With EAM (force field), we obtain for rhombohedral WAg (R-3m, No. 166) an E − E(Cmmm) of -19.37 meV atom⁻¹. With WC, we obtain for RuFe (Pm-3m) (remark: doubtful: it includes the strain energy of another functional's geometry) an E − E(Cmmm) of -99.45 meV atom⁻¹.